DFT results

PdCuAu2 (space group P4/mmm) by r2SCAN -> volume 15.3 Å³/atom
cubic Cs2NaPuBr6 (cesium sodium plutonium bromide) (space group Fm-3m, no. 225) by r²SCAN+rVV10 shifted to the HSE06 gap -> onset of direct absorption at 10 per μm 6.05 eV, direct absorption at 589 nm 0.00 per μm, efficiency of an ideal solar cell 0.5 μm thick by direct absorption 0.0 %
K4MnMo3O12 (space group P-1) by r²SCAN+U -> volume 17.7 Å³/atom
rhombohedral Sr2MgSbO6 (space group R-3, no. 148) by r2SCAN -> reflectance (450 nm) 5 %, reflectance (550 nm) 3 %, reflectance (633 nm) 1 %, reflectance (650 nm) 1 %
orthorhombic WRh2Ir intermetallic (space group Cmcm, no. 63) by r2SCAN -> states at the Fermi level 0.68 per eV per atom
orthorhombic CaAg2Ga5 intermetallic (space group Immm, no. 71) by r2SCAN -> reflectance (450 nm) 70 %, reflectance (550 nm) 72 %, reflectance (633 nm) 71 %, reflectance (650 nm) 71 %
tetragonal Ba2CaAg3Sb4 (barium calcium silver antimonide) (space group P-4m2, no. 115) by r²SCAN+rVV10 -> field gradient Vzz (Ba) 3.56 ×10²¹ V/m², field gradient's asymmetry (Ba) 0.34, quadrupole coupling size (Ba) 20.3 MHz, highest NQR line (Ba) 10.3 MHz, field gradient Vzz (Ca) -0.49 ×10²¹ V/m², field gradient's asymmetry (Ca) 0.00
monoclinic Rb2NpCl4F2 (space group C2/m, no. 12) by r²SCAN+rVV10 -> volume 26.1 Å³/atom
tetragonal Mg5Rh4Ir intermetallic (space group P4/mmm, no. 123) by r2SCAN -> resistivity times mean free path along worst axis 9.57 ×10⁻¹⁶ Ω m²
monoclinic Ti6Pt5Zn intermetallic (space group C2/m, no. 12) by r2SCAN -> states at the Fermi level per eV per atom of its element (Ti 3d) 0.91, states at the Fermi level per eV per atom of its element (Pt 5d) 0.24, states at the Fermi level per eV per atom of its element (Zn 3d) 0.027
trigonal BaCaNi3 intermetallic (space group P3m1, no. 156) by r²SCAN+rVV10 -> unscreened plasma energy of free electrons 2.89 eV, least unscreened plasma energy over polarisations 2.25 eV, lowest plasmon 8.04 eV, plasmonic quality −ε1/ε2 at 633 nm 0.30, sunlight absorbed by an opaque piece 43 %, daylight through a 10 nm film 39 %
orthorhombic C4H10N2O2 (space group Pnma, no. 62) by r²SCAN+rVV10 -> mean Bader charge (C) 0.74 e, mean Bader charge (H) 0.24 e, mean Bader charge (O) -1.29 e, mean Bader charge (N) -1.39 e
MgTi4GaC2 (space group P-6m2) by r2SCAN -> permittivity at 633 nm (ε1) 3.8, permittivity at 633 nm (ε2) 16
C13H9Fe2NO6S (space group P-1) by r²SCAN+rVV10 -> magnetic moment 0.00 μB/atom
Cr6(P3O10)(P2O7)2 (space group P21/m) by r²SCAN+U -> gap slope with pressure -1.6 meV/GPa, theoretical gap slope with log volume 0.14 eV, theoretical least direct gap slope with log volume 0.13 eV, log moment slope with log volume 0.09, hydrostatic bulk modulus 86.1 GPa
orthorhombic NiPt6Sb (nickel platinum antimonide) (space group Fmmm, no. 69) by r2SCAN -> electrons per atom (filled shells, Ni 3d) 8.8, band centre from the Fermi level (filled shells, Ni 3d) -1.79 eV, electrons per atom (filled shells, Pt 5d) 9.0, band centre from the Fermi level (filled shells, Pt 5d) -3.40 eV, electrons per atom (filled shells, Sb 5s) 1.6, band centre from the Fermi level (filled shells, Sb 5s) -10.84 eV
Mg2TaWO6 (space group R3) by r²SCAN+U -> electron density of states mass 14 m_e, effective density of conduction states at 300 K 1.3e+21 per cm³, distance to the next conduction band of its spin 0.03 eV, hole mass 22 m_e, hole density of states mass 27 m_e, effective density of valence states at 300 K 3.5e+21 per cm³
monoclinic NiSnF6 (nickel tin fluoride) (space group C2/m, no. 12) by r²SCAN+U -> mean Bader charge (Ni) 1.56 e, mean Bader charge (Sn) 2.88 e, mean Bader charge (F) -0.74 e
Cs3Tb2DyTe6 (space group C2/m) by r²SCAN+rVV10 -> electron density of states mass 1.2 m_e, effective density of conduction states at 300 K 3.2e+19 per cm³, distance to the next conduction band 0.29 eV, hole mass 0.52 m_e, hole density of states mass 1.1 m_e, effective density of valence states at 300 K 2.8e+19 per cm³
LaRh2AsP (space group P4/nmm) by r2SCAN -> quadrupole coupling size (As) 3.52 MHz, highest NQR line (As) 1.76 MHz, field gradient Vzz (P) -3.35 ×10²¹ V/m², field gradient's asymmetry (P) 0.00
tetragonal Ag2AuGeSe4 (space group I-4, no. 82) by r²SCAN+rVV10 -> density 6.63 g/cm³
monoclinic MnGeTe4 (space group P2/m, no. 10) by r²SCAN+rVV10 -> bulk modulus 33 GPa
tetragonal LaBi2Sb (lanthanum bismuth antimonide) (space group P4/mmm, no. 123) by r²SCAN+rVV10 -> plasma frequency 6.75 eV, rms Fermi velocity 9.82 ×10⁵ m/s, resistivity times mean free path 11.1 ×10⁻¹⁶ Ω m², lowest plasma frequency 6.73 eV, highest plasma frequency 6.79 eV, resistivity times mean free path along best axis 10.9 ×10⁻¹⁶ Ω m²
tetragonal LaBi2O4F (space group P4/mmm, no. 123) by r2SCAN -> hole mass (in the ab plane) 2.2 m_e, hole mass (along c) 0.90 m_e